r2SCAN+rVV10 predicts that Pr2CeRb3S6 (C2/m) has a site-projected moment m(Ce), neglecting Pr-4f moments of 0.99 Bohr magnetons.